According to r²SCAN, NiPd2Cu6 [C2/m] has an average Bader volume of Ni of 11.2 Å³, an average Bader volume of Pd of 15.4 Å³ and an average Bader volume of Cu of 11.3 Å³.
At the r²SCAN level, Na3Y2AcS6 [C2/m] shows an average Bader volume of Na of 9.7 Å³, an average Bader volume of Y of 14.6 Å³, an average Bader volume of Ac of 24.1 Å³ and an average Bader volume of S of 34.9 Å³.
At the r²SCAN level, SrPdP [I41md] shows an average Bader volume of Sr of 18.0 Å³, an average Bader volume of Pd of 23.0 Å³ and an average Bader volume of P of 24.1 Å³.
At the r²SCAN level, Sc2MnSn2 [C2/m] shows an average Bader volume of Sc of 13.4 Å³, an average Bader volume of Mn of 18.6 Å³ and an average Bader volume of Sn of 32.4 Å³.
At the r2SCAN+U level, SrW4O12 [Im-3m] shows an average Bader volume of Sr of 14.5 Å³, an average Bader volume of W of 9.0 Å³ and an average Bader volume of O of 14.1 Å³.
At the r²SCAN level, DyPdAl [Pnma] shows an average Bader volume of Dy of 17.1 Å³, an average Bader volume of Pd of 29.2 Å³ and an average Bader volume of Al of 12.6 Å³.
At the r2SCAN+rVV10 level, cerium monotelluride [Pm-3m] shows an average Bader volume of Ce of 24.1 Å³ and an average Bader volume of Te of 34.9 Å³.
At the r2SCAN+U level, FeTiAsO6 [P-31c] shows an average Bader volume of Fe of 8.0 Å³, an average Bader volume of Ti of 6.7 Å³, an average Bader volume of As of 5.8 Å³ and an average Bader volume of O of 11.7 Å³.
According to r2SCAN+rVV10, Li4Y3ScTe8 [R-3m] has an average Bader volume of Li of 4.3 Å³, an average Bader volume of Y of 16.1 Å³, an average Bader volume of Sc of 12.1 Å³ and an average Bader volume of Te of 45.9 Å³.
At the r²SCAN level, Nb2NiOsSn2 [I-42d] shows an average Bader volume of Nb of 15.7 Å³, an average Bader volume of Ni of 16.3 Å³, an average Bader volume of Os of 23.7 Å³ and an average Bader volume of Sn of 21.2 Å³.
At the r2SCAN+U+rVV10 level, C2H12F4N2O2V [P2_1] shows an average Bader volume of N of 12.8 Å³, an average Bader volume of H of 3.2 Å³, an average Bader volume of V of 7.1 Å³, an average Bader volume of C of 7.9 Å³, an average Bader volume of O of 17.5 Å³ and an average Bader volume of F of 14.7 Å³.
According to r2SCAN+rVV10, BaHfSeS2 [P4/mmm] has an average Bader volume of Ba of 27.9 Å³, an average Bader volume of Hf of 12.0 Å³, an average Bader volume of Se of 31.8 Å³ and an average Bader volume of S of 28.6 Å³.
According to r²SCAN, Ba2Ag [Pnma] has an average Bader volume of Ba of 42.4 Å³ and an average Bader volume of Ag of 51.6 Å³.
At the r²SCAN level, RbSeO2F [P2_1/m] shows an average Bader volume of Rb of 26.8 Å³, an average Bader volume of Se of 16.3 Å³, an average Bader volume of O of 18.9 Å³ and an average Bader volume of F of 17.2 Å³.
According to r²SCAN, Ba2Ag3In5 [Ibam] has an average Bader volume of Ba of 28.8 Å³, an average Bader volume of Ag of 26.6 Å³ and an average Bader volume of In of 27.7 Å³.
At the r²SCAN level, OsGa3 [P4_2/mnm] shows an average Bader volume of Os of 21.5 Å³ and an average Bader volume of Ga of 16.6 Å³.